According to r2SCAN shifted to the HSE06 gap, CuLaSe₂ (P2₁/c) has a refractive index at 589 nm (nearly perpendicular to the bc plane) of 3.18, a refractive index at 589 nm (at 5° from c) of 3.45 and a refractive index at 589 nm (along b) of 3.51. According to r2SCAN+U shifted to the HSE06 gap, VGaO₃ (P6₃/mmc) has a refractive index at 589 nm (across c) of 2.08 and a refractive index at 589 nm (along c) of 1.99. At the r2SCAN+rVV10 shifted to the HSE06 gap level, Si₂C₂H₃Cl₅ (P-1) shows a refractive index at 589 nm (at 26° from b) of 1.69, a refractive index at 589 nm (at 37° from a) of 1.73 and a refractive index at 589 nm (at 48° from c) of 1.77. At the r2SCAN+rVV10 shifted to the HSE06 gap level, Rb₄SeS (P4/mmm) shows a refractive index at 589 nm (across c) of 1.88 and a refractive index at 589 nm (along c) of 1.89. According to r2SCAN shifted to the HSE06 gap, K₂ZrN₆H₁₂ (R-3c) has a refractive index at 589 nm (across c) of 1.78 and a refractive index at 589 nm (along c) of 1.82. At the r2SCAN shifted to the HSE06 gap level, K3Sr2PaO6 (C2/m) shows a refractive index at 589 nm (perpendicular to the ab plane) of 1.75, a refractive index at 589 nm (along b) of 1.79 and a refractive index at 589 nm (along a) of 1.80. According to r2SCAN shifted to the HSE06 gap, Rb₃PO₃S (R3c) has a refractive index at 589 nm (across c) of 1.65 and a refractive index at 589 nm (along c) of 1.71. At the r2SCAN shifted to the HSE06 gap level, LiBiP2O7 (P21) shows a refractive index at 589 nm (at 34° from c) of 1.75, a refractive index at 589 nm (at 12° from a) of 1.78 and a refractive index at 589 nm (along b) of 1.79. According to r2SCAN shifted to the HSE06 gap, NpLa₃P₂N₈ (P-3m1) has a refractive index at 589 nm (across c) of 2.91 and a refractive index at 589 nm (along c) of 2.85. At the r2SCAN shifted to the HSE06 gap level, NaH₄F₅ (I4₁/a) shows a refractive index at 589 nm (across c) of 1.30 and a refractive index at 589 nm (along c) of 1.29. According to r2SCAN shifted to the HSE06 gap, NaRbSb₂O₄ (C2) has a refractive index at 589 nm (along b) of 1.84, a refractive index at 589 nm (nearly perpendicular to the bc plane) of 1.89 and a refractive index at 589 nm (at 7° from c) of 1.99. According to r2SCAN shifted to the HSE06 gap, KZrF5·H2O (P21/c) has a refractive index at 589 nm (at 43° from a) of 1.48, a refractive index at 589 nm (along b) of 1.49 and a refractive index at 589 nm (at 34° from c) of 1.51.